CaPd8PtSr2 [R-3m, no. 166]
functional: DFT (r2SCAN)
average Bader volume of Sr: 17.1 Å^3
average Bader volume of Ca: 14.2 Å^3
average Bader volume of Pd: 19.6 Å^3
average Bader volume of Pt: 22.8 Å^3

Ca2GeZn3 [Pmc21, no. 26]
functional: DFT (r2SCAN)
average Bader volume of Ca: 14.3 Å^3
average Bader volume of Zn: 21.9 Å^3
average Bader volume of Ge: 28.6 Å^3

LaNi3P2 [C2/m, no. 12]
functional: DFT (r2SCAN)
average Bader volume of La: 20.5 Å^3
average Bader volume of Ni: 11.5 Å^3
average Bader volume of P: 16.9 Å^3

Al3Ca2Rh [R-3m, no. 166]
functional: DFT (r2SCAN)
average Bader volume of Ca: 13.7 Å^3
average Bader volume of Rh: 30.1 Å^3
average Bader volume of Al: 20.0 Å^3

As2Sc3Te [I4/mmm, no. 139]
functional: DFT (r2SCAN)
average Bader volume of Sc: 11.5 Å^3
average Bader volume of As: 31.9 Å^3
average Bader volume of Te: 34.4 Å^3

BiGe5Te4 [I4/mmm]
functional: r2SCAN+rVV10
average Bader volume of Ge: 20.6 Å^3
average Bader volume of Bi: 29.8 Å^3
average Bader volume of Te: 31.9 Å^3

MgMnO12V4 [P1, no. 1]
functional: r2SCAN+U
average Bader volume of Mg: 4.7 Å^3
average Bader volume of Mn: 7.9 Å^3
average Bader volume of V: 6.8 Å^3
average Bader volume of O: 12.7 Å^3

Ir3Ti2Zr [P4/mmm, no. 123]
functional: DFT (r2SCAN)
average Bader volume of Zr: 13.5 Å^3
average Bader volume of Ti: 8.6 Å^3
average Bader volume of Ir: 21.3 Å^3

Ti4Rh2N [Fd-3m]
functional: DFT (r2SCAN)
average Bader volume of Ti: 10.0 Å^3
average Bader volume of Rh: 22.3 Å^3
average Bader volume of N: 11.8 Å^3

Nb6PtV [Pm-3, no. 200]
functional: DFT (r2SCAN)
average Bader volume of Nb: 16.7 Å^3
average Bader volume of V: 14.4 Å^3
average Bader volume of Pt: 23.7 Å^3

CuF5Rb2 [P4/mmm, no. 123]
functional: DFT (r2SCAN)
average Bader volume of Rb: 24.8 Å^3
average Bader volume of Cu: 6.9 Å^3
average Bader volume of F: 14.9 Å^3

In2Sc3 [R-3m, no. 166]
functional: DFT (r2SCAN)
average Bader volume of Sc: 14.4 Å^3
average Bader volume of In: 35.7 Å^3

AlFeSb6 [C2/m, no. 12]
functional: r2SCAN+rVV10
average Bader volume of Fe: 13.7 Å^3
average Bader volume of Al: 9.2 Å^3
average Bader volume of Sb: 30.6 Å^3

Au4Sc3 [I4/mmm, no. 139]
functional: DFT (r2SCAN)
average Bader volume of Sc: 11.9 Å^3
average Bader volume of Au: 24.8 Å^3

Cu9Mn3Nd2P7 [P-6, no. 174]
functional: DFT (r2SCAN)
average Bader volume of Nd: 18.1 Å^3
average Bader volume of Mn: 11.2 Å^3
average Bader volume of Cu: 11.8 Å^3
average Bader volume of P: 18.3 Å^3

B2SiTi5 [I4/mcm, no. 140]
functional: DFT (r2SCAN)
average Bader volume of Ti: 11.1 Å^3
average Bader volume of Si: 24.1 Å^3
average Bader volume of B: 14.0 Å^3

Ba2HfS4 [I4/mmm]
functional: r2SCAN+rVV10
average Bader volume of Ba: 27.6 Å^3
average Bader volume of Hf: 11.7 Å^3
average Bader volume of S: 31.0 Å^3

A15 Nb3Pb
functional: DFT (r2SCAN)
average Bader volume of Nb: 17.7 Å^3
average Bader volume of Pb: 23.4 Å^3

CuEuS3Tm [Cmcm, no. 63]
functional: DFT (r2SCAN)
average Bader volume of Eu: 19.8 Å^3
average Bader volume of Tm: 13.9 Å^3
average Bader volume of Cu: 12.7 Å^3
average Bader volume of S: 26.0 Å^3

Al2MnRu3 [Cmmm, no. 65]
functional: DFT (r2SCAN)
average Bader volume of Mn: 9.8 Å^3
average Bader volume of Ru: 19.9 Å^3
average Bader volume of Al: 5.1 Å^3

La4Sb2TeS [Imma]
functional: r2SCAN+rVV10
average Bader volume of La: 24.2 Å^3
average Bader volume of Sb: 43.2 Å^3
average Bader volume of Te: 41.5 Å^3
average Bader volume of S: 32.5 Å^3

AuBa2In3Sn4 [P-4m2, no. 115]
functional: DFT (r2SCAN)
average Bader volume of Ba: 29.9 Å^3
average Bader volume of Au: 30.3 Å^3
average Bader volume of In: 27.9 Å^3
average Bader volume of Sn: 32.0 Å^3

SrCu2Si [Cmcm]
functional: DFT (r2SCAN)
average Bader volume of Sr: 18.4 Å^3
average Bader volume of Cu: 18.9 Å^3
average Bader volume of Si: 19.9 Å^3

LaMgTe2 [Amm2]
functional: r2SCAN+rVV10
average Bader volume of La: 24.0 Å^3
average Bader volume of Mg: 10.6 Å^3
average Bader volume of Te: 43.6 Å^3

Cu2F6Pb [C2/m, no. 12]
functional: r2SCAN+U
average Bader volume of Pb: 22.2 Å^3
average Bader volume of Cu: 9.1 Å^3
average Bader volume of F: 14.9 Å^3

Cl2Gd2Ge [P-3m1, no. 164]
functional: r2SCAN+rVV10
average Bader volume of Gd: 18.3 Å^3
average Bader volume of Ge: 32.9 Å^3
average Bader volume of Cl: 31.9 Å^3

MoPt4Rh2 [C2/m, no. 12]
functional: DFT (r2SCAN)
average Bader volume of Mo: 12.1 Å^3
average Bader volume of Rh: 13.9 Å^3
average Bader volume of Pt: 15.9 Å^3

CaNi3P2 [C2/m, no. 12]
functional: DFT (r2SCAN)
average Bader volume of Ca: 11.7 Å^3
average Bader volume of Ni: 11.8 Å^3
average Bader volume of P: 16.6 Å^3

Cd3Cu2P10 [R3m, no. 160]
functional: DFT (r2SCAN)
average Bader volume of Cu: 15.4 Å^3
average Bader volume of Cd: 19.8 Å^3
average Bader volume of P: 20.0 Å^3

As2Cs3Tl [Ibam, no. 72]
functional: r2SCAN+rVV10
average Bader volume of Cs: 41.2 Å^3
average Bader volume of Tl: 26.5 Å^3
average Bader volume of As: 43.8 Å^3

B8CsF2KO12 [P321, no. 150]
functional: DFT (r2SCAN)
average Bader volume of Cs: 37.6 Å^3
average Bader volume of K: 19.3 Å^3
average Bader volume of B: 1.4 Å^3
average Bader volume of O: 15.5 Å^3
average Bader volume of F: 17.3 Å^3

B6Cr2Th [Immm, no. 71]
functional: DFT (r2SCAN)
average Bader volume of Th: 17.9 Å^3
average Bader volume of Cr: 8.7 Å^3
average Bader volume of B: 8.3 Å^3